{"formula": "KLi2P", "sg": "Pmmn", "xc": "HSE06", "magnetic moment per atom [μB per atom]": 0.0}
{"formula": "In4B9N13", "sg": "No. 187", "xc": "r²SCAN", "theoretical density [g cm⁻³]": 4.04, "energy relative to competing phases [meV per atom]": 78, "cohesion energy [eV per atom]": 5.81}
{"formula": "BaTi8NbGa26AlO5", "sg": "No. 107", "xc": "r²SCAN", "ΔH_f [eV per atom]": -0.9}
{"formula": "GaSn3I5Cl4(0001) surface", "sg": "No. 147", "xc": "HSE06, as a correction to r²SCAN", "remark": "about 1.5 eV less on a face of like energy", "HSE06 ionization potential [eV]": 8.04, "EA (HSE06) [eV]": 5.28}
{"formula": "Cs2ThRu4Si2P2", "sg": "No. 139", "xc": "r²SCAN+rVV10", "magnetic moment per atom [μB per atom]": 0.0}
{"formula": "HgCdGa3As3Se2", "sg": "No. 9", "xc": "r²SCAN", "mean atomic volume [Å³ per atom]": 25}
{"formula": "NiCr7N8", "sg": "No. 123", "xc": "r²SCAN", "G-modulus [GPa]": 175, "Young's modulus [GPa]": 431}
{"formula": "CuAlSeS", "sg": "I212121", "xc": "HSE06", "ΔH_f [eV per atom]": -0.9}
{"formula": "Li5AlTe4", "sg": "No. 59", "xc": "r²SCAN", "conduction-band density of states effective mass [m0]": 0.72, "hole density-of-states effective mass [m0]": 1.19, "averaged hole mass from the r2SCAN meta-GGA [m0]": 0.79, "minimum energy separation to the next conduction band for states near the CBM [eV]": 0.19, "minimum directional electron effective mass [m0]": 0.48, "electron effective mass in the heaviest direction [m0]": 1.56}
{"formula": "BaTiW29Al4Ge2B32", "sg": "P2/m", "xc": "r²SCAN", "E_surf for the lowest-energy termination of the most easily formed face [J/m2]": 0.61, "work function of the most stable termination of the lowest-energy surface [eV]": 1.45}
{"formula": "BaLa27As26", "sg": "No. 221", "xc": "r²SCAN+rVV10", "theoretical density [g cm⁻³]": 6.87, "energy relative to competing phases [meV per atom]": 334, "cohesion energy [eV per atom]": 5.06, "DOS at E_F [per eV per atom]": 0.43}
{"formula": "ThOS(221) surface", "sg": "No. 198", "xc": "r²SCAN+rVV10", "E_surf [J/m2]": 1.1}